Simulation summary

compound  symmetry  method  result
HfZrCu3  Cmcm  DFT-r2SCAN  average Hf Bader charge 1.14 e; average Zr Bader charge 1.43 e; average Cu Bader charge -0.86 e
Sc₃Te  Pnma  DFT-r2SCAN  average Sc Bader charge 0.66 e; average Te Bader charge -1.98 e
ZnAs2  P21/c  DFT-r2SCAN  average Zn Bader charge 0.57 e; average As Bader charge -0.28 e
NaBaSc(BO₃)₂  R-3  DFT-r2SCAN  average Na Bader charge 0.89 e; average Ba Bader charge 1.62 e; average Sc Bader charge 2.16 e; average B Bader charge 2.40 e; average O Bader charge -1.58 e
La₉InAl₂  P4/mmm  DFT-r2SCAN  average La Bader charge 0.55 e; average In Bader charge -1.69 e; average Al Bader charge -1.61 e
EuMg₅Sb₄  P-3m1  r2SCAN+rVV10  average Eu Bader charge 1.35 e; average Mg Bader charge 1.57 e; average Sb Bader charge -2.29 e
BaCO₃ (barium carbonate)  C2/c  DFT-r2SCAN  average Ba Bader charge 1.69 e; average C Bader charge 2.33 e; average O Bader charge -1.34 e
Sc₅Sn₃P  P6₃/mcm  DFT-r2SCAN  average Sc Bader charge 1.47 e; average Sn Bader charge -1.87 e; average P Bader charge -1.75 e
CuAg8  Immm  DFT-r2SCAN  average Cu Bader charge 0.12 e; average Ag Bader charge -0.01 e
YRh₂IrC  P4/mmm  DFT-r2SCAN  average Y Bader charge 1.77 e; average Rh Bader charge -0.26 e; average Ir Bader charge -0.42 e; average C Bader charge -0.82 e
CsP₂AtO₈  C2/m  DFT-r2SCAN  average Cs Bader charge 0.93 e; average P Bader charge 3.85 e; average At Bader charge 3.03 e; average O Bader charge -1.46 e
SrRu₂P₂  I4/mmm  DFT-r2SCAN  average Sr Bader charge 1.45 e; average Ru Bader charge -0.16 e; average P Bader charge -0.57 e
Pd9InSn2  P4/mmm  DFT-r2SCAN  average Pd Bader charge -0.29 e; average In Bader charge 0.84 e; average Sn Bader charge 0.88 e
Be3Al2Si6O18  P6/mcc  DFT-r2SCAN  average Be Bader charge 1.77 e; average Al Bader charge 2.61 e; average Si Bader charge 3.36 e; average O Bader charge -1.71 e
Ti₈Bi₂Sb  C2/m  DFT-r2SCAN  average Ti Bader charge 0.55 e; average Bi Bader charge -1.39 e; average Sb Bader charge -1.58 e
RaSrHfZrO₆  P2₁/m  DFT-r2SCAN  average Ra Bader charge 1.59 e; average Sr Bader charge 1.64 e; average Hf Bader charge 2.68 e; average Zr Bader charge 2.65 e; average O Bader charge -1.43 e
NbNi₄Al  C2/m  DFT-r2SCAN  average Nb Bader charge 1.15 e; average Ni Bader charge -0.74 e; average Al Bader charge 1.83 e
BaMgIn₁₁  C2/m  DFT-r2SCAN  average Ba Bader charge 1.27 e; average Mg Bader charge 1.46 e; average In Bader charge -0.25 e
LiPd2S3  R-3m  r2SCAN+rVV10  average Li Bader charge 0.91 e; average Pd Bader charge 0.33 e; average S Bader charge -0.53 e
NiPd₃  P6₃/mmc  DFT-r2SCAN  average Ni Bader charge 0.42 e; average Pd Bader charge -0.14 e
C₈H₈BrNO₂  P2₁  r2SCAN+rVV10  average C Bader charge 0.31 e; average H Bader charge 0.17 e; average O Bader charge -1.20 e; average N Bader charge -1.28 e; average Br Bader charge -0.10 e
CaYIn₄O₈  R3m  DFT-r2SCAN  average Ca Bader charge 1.59 e; average Y Bader charge 2.23 e; average In Bader charge 1.78 e; average O Bader charge -1.37 e
Na3Si17  Fd-3m  DFT-r2SCAN  average Na Bader charge 0.84 e; average Si Bader charge -0.15 e
CuMgZn₂S₄  I-42m  DFT-r2SCAN  average Cu Bader charge 0.67 e; average Mg Bader charge 1.67 e; average Zn Bader charge 0.95 e; average S Bader charge -1.06 e
La₃Ni₂In₃  C2/m  DFT-r2SCAN  average La Bader charge 1.25 e; average Ni Bader charge -0.81 e; average In Bader charge -0.71 e
tetragonal GeP  I4mm  DFT-r2SCAN  average Ge Bader charge 0.62 e; average P Bader charge -0.62 e
Ca₈AuP₅  I-4  DFT-r2SCAN  average Ca Bader charge 1.41 e; average Au Bader charge -1.12 e; average P Bader charge -2.03 e
MgIr2Al  P4/mmm  DFT-r2SCAN  average Mg Bader charge 1.62 e; average Ir Bader charge -1.94 e; average Al Bader charge 2.26 e
La2Ag3Zn  Pmm2  DFT-r2SCAN  average La Bader charge 1.44 e; average Ag Bader charge -0.80 e; average Zn Bader charge -0.48 e
Ag₂ZrSe₂S  C2/m  DFT-r2SCAN  average Ag Bader charge 0.32 e; average Zr Bader charge 2.05 e; average Se Bader charge -0.83 e; average S Bader charge -1.02 e
(ClF₂)(BF₄) (difluorochloronium tetrafluoroborate)  P2₁/c  r2SCAN+rVV10  average B Bader charge 2.52 e; average Cl Bader charge 1.47 e; average F Bader charge -0.66 e
Ba₄YPt₃O₁₂  C2/m  DFT-r2SCAN  average Ba Bader charge 1.62 e; average Y Bader charge 2.19 e; average Pt Bader charge 1.58 e; average O Bader charge -1.12 e